Calculated properties

When a Fe dopant on a Co site (Fe_Co) (site 1 of 2) in tetragonal Ti₂IrRhCo₂Al₂ (P4̄m2, No. 115) (1 out of 8) is calculated with r2SCAN, the mean density of states in a window of roughly ±0.4 eV centred on E_F is 0.303 states/eV per atom, the electron spin polarization in an energy window around E_F is 91.28 %, the cell spin magnetic moment is 7 μ_B and the max. atomic spin moment m_s is 1.264 μ_B. When a neutral Hf-on-Al antisite (site 2 of 3) in HfRh6Al5 (C2/m) (36-atom cell) is calculated with HSE06, the mean density of states in a window of roughly ±0.4 eV centred on E_F is 0.318 states/eV per atom. When CoPt3Cu4 (C2) is calculated with HSE06, the mean density of states in a window of roughly ±0.4 eV centred on E_F is 0.265 states/eV per atom, the electron spin polarization in an energy window around E_F is -18.22 % and the max. atomic spin moment m_s is 2.515 μ_B. We ran HSEsol on trigonal La₆IrTe₂ (P31m, No. 157) and found that its mean density of states in a window of roughly ±0.4 eV centred on E_F is 0.811 states/eV per atom. When tetragonal Ir₂CoNi (I4/mmm, No. 139) is calculated with HISS, the mean density of states in a window of roughly ±0.4 eV centred on E_F is 0.371 states/eV per atom, the electron spin polarization in an energy window around E_F is -31.38 % and the max. atomic spin moment m_s is 2.352 μ_B. When a Sb dopant on a Ta site (Sb_Ta) in monoclinic TaSnS₄ (P2₁/m, No. 11) (1 out of 4) is calculated with r2SCAN+D3(BJ), the mean density of states in a window of roughly ±0.4 eV centred on E_F is 0.242 states/eV per atom. We ran r2SCAN on trigonal Y₆PdBi₂ (P31m, No. 157) and found that its mean density of states in a window of roughly ±0.4 eV centred on E_F is 1.134 states/eV per atom. We ran BEEF-vdW on hexagonal MoN (P6₃/mmc, No. 194) and found that its mean density of states in a window of roughly ±0.4 eV centred on E_F is 0.444 states/eV per atom. We ran r2SCAN+rVV10 on a Ni dopant on a Co site (Ni_Co) (site 2 of 2) in orthorhombic NbWIr₃Co₃ (Amm2, No. 38) (1 out of 12) and found that its mean density of states in a window of roughly ±0.4 eV centred on E_F is 0.505 states/eV per atom, its electron spin polarization in an energy window around E_F is -14.55 %, its cell spin magnetic moment is 10.9 μ_B and its max. atomic spin moment m_s is 1.395 μ_B. We ran HSE06 on an Ag dopant on a Mn site (Ag_Mn) in cubic MnCo₂Sn (Fm3̄m, No. 225) (25% Ag substitution) and found that its mean density of states in a window of roughly ±0.4 eV centred on E_F is 0.376 states/eV per atom, its electron spin polarization in an energy window around E_F is -46.48 %, its cell spin magnetic moment is 26.87 μ_B and its max. atomic spin moment m_s is 4.147 μ_B. We ran HISS on L12 Ni₃Ge and found that its mean density of states in a window of roughly ±0.4 eV centred on E_F is 0.419 states/eV per atom. We ran HSE06 on a neutral Sr vacancy (next to 6 Ca and 8 Sr) in Sr3Ca4 (I4/mmm) (35-atom cell) and found that its mean density of states in a window of roughly ±0.4 eV centred on E_F is 1.076 states/eV per atom.